Computed values

| Compound | Case | Functional | Remark | Result |
|---|---|---|---|---|
| OH-terminated amorphous SiO₂ (4.1 OH nm⁻²) | reaction APTES → SiC9H23NO3(H)* (in which the surface's O-H bond parts, with what it took from the surface in brackets; APTES = (3-aminopropyl)triethoxysilane), surface cell area 1.45 nm², p = 10 Pa | transition-state theory on HSE06-D3(BJ)//r2SCAN+rVV10 | r2SCAN+rVV10 missed its lab check on sticking probabilities; no saddle was found; one patch of a glass that a learned potential made; the slab has a lower form | lg(rf / s⁻¹) per site, reverse reaction excluded, T = 250 °C 4.2 |
| clean Mo(110) surface | reaction MoOCl4 → MoOCl3* + Cl* at a full inhibitor layer of 3-hexyne (bound by hexyne → C6H9* + ½ H2; 3.3 per nm²), surface cell area 1.54 nm², p = 10 Pa | transition-state theory on rev-vdW-DF2//r2SCAN+rVV10 | not checked against measurements; the adsorbed precursor is ionized, so this holds only at about one per cell; with estimated vibrations | lg(rf / s⁻¹) per site, reverse reaction excluded, T = 400 °C 4.1 |